Calculated properties

C6H16O14 (space group P-1, #2), under biaxial strain of -1.5% in the (001) plane, other dimensions fixed; rVV10; electron effective mass 0.67 electron masses
BTe3O3F15 (space group P63/m), +1.5% biaxial strain in the (0001) plane; r2SCAN+D3(BJ); electron effective mass 1.17 electron masses
CdBi2S4 (space group R-3m); r2SCAN+rVV10; electron effective mass 0.24 electron masses
ordered ZnSn0.5Si0.5O3 (space group R3, #146), cell parameters taken from Zn2SnGeO6; r²SCAN; electron effective mass 0.25 electron masses
Zr2SnS6 (space group P-3m1, #164); AK13; electron effective mass 0.82 electron masses
ordered Mg0.25Cd0.25Zn0.5O (space group P3m1, #156); PBEsol; electron effective mass 0.16 electron masses
ordered In0.5Ga0.25Al0.25P (space group R3m, #160), +0.8% isotropic strain within the (0001) plane; r²SCAN; electron effective mass 0.14 electron masses
Rb3NbO4 (space group I-42m, #121); LDA; electron effective mass 0.55 electron masses
8H-silicon carbide, -1.6% isotropic strain within the (11-20) plane; r²SCAN; electron effective mass 0.37 electron masses; vs experimental value: unstrained SiC (alpha, wurtzite, P63mc): electron mass 0.6 m_e (300 K)
C2H6Mg (space group P21/c); r2SCAN+D3(BJ); electron effective mass 0.44 electron masses
TiTeSe4O12 (space group P-1, #2); r²SCAN; electron effective mass 1.78 electron masses
In2AlP3 (space group Imm2), on the lattice of In2AlAs3; AM05; electron effective mass 0.06 electron masses
CdHg3Zn4S8 (space group P3m1); r2SCAN+rVV10; electron effective mass 0.12 electron masses
C3H9ClSn (space group P21/m, #11), at 2 GPa; rVV10; electron effective mass 1.40 electron masses
RbSrCl3 (space group P4/mbm, #127); BEEF-vdW; electron effective mass 0.46 electron masses
SnPtO4 (space group I41md, #109); SCAN; electron effective mass 0.46 electron masses